| formula | system | functional | remark | q(E_F = E_VBM), GaN [e] | q(E_F = E_CBM), GaN [e] |
|---|---|---|---|---|---|
| an N dangling bond (backed by three Ga) with Se in place of the N near the interface of Si3N4 on the polar faces of GaN | 1.0 Å into the GaN from interface 2, the N face, (000-1), of GaN against Si3N4 | r2SCAN meta-GGA | one site in one model; shallow levels aren't counted | 2 | 0.00 |
| interstitial O near the interface of HfO2 on GaN(0001) | 1.0 Å into the amorphous HfO2 from interface 1, the Ga face, (0001), of GaN against HfO2, bonded to 2 Ga + 1 N at charge +2, bonded to 1 Ga + 2 Hf at charge -2 | r2SCAN meta-GGA | one site in one model; shallow levels aren't counted; includes a wider rearrangement of the stack; the defect moves or rebonds away from this site | 0.00 | -2 |
| complex of one oxygen vacancy and 2 hydrogen atoms near the interface of SiO2 on GaN(1-100) | distance from interface 1 into the amorphous SiO2: 0.7 Å | HSE06 hybrid DFT | one site in one model; shallow levels aren't counted; includes a wider rearrangement of the stack | 2 | 0.00 |
| O vacancy with added H and F near the interface of Al2O3 on GaN(0001) | a-Al2O3/GaN(0001) Ga-face, interface 1, 0.8 Å into the a-Al2O3 | r2SCAN meta-GGA | one site in one model; shallow levels aren't counted | 2 | 0.00 |
| Ga vacancy near the pseudomorphic Al0.25Ga0.75N/GaN(0001) interface | 3.6 Å deep in GaN from interface 1, the Ga-polar (0001) face of GaN in contact with Al0.25Ga0.75N, 4-fold N coordinated | TASK | one site in one model; shallow levels aren't counted; the defect moves or rebonds away from this site | 3 | -3 |